Calculated properties

1. tetragonal (P42/nmc) Hf0.5Zr0.5O2 with Sc on 6.25% of the cation sites and compensating vacancies on 1.56% of the O sites, clamped to the polar phase's (111) plane at 0% biaxial strain, in its own lowest orientation, one quasi-random Hf15Zr15Sc2O63 cell: r2SCAN+rVV10 mean Born effective charge of Sc 3.95 e, mean Born effective charge of Hf 5.28 e, mean Born effective charge of Zr 5.38 e, mean Born effective charge of O -2.66 e
2. tetragonal BaO3Ti, Zr_{Ba}: r2SCAN with HSE06 band edges + a hydrogenic model with r2SCAN's band mass (remark: the perfect host is probably unstable at 0 K; less sure for a partly filled d or f shell; the host's gap is unsure) transition level above valence band (+2/+1) 3.30 eV, transition level below conduction band (+2/+1) 0.00 eV, transition level above valence band (+1/0) 3.31 eV, transition level below conduction band (+1/0) 0.00 eV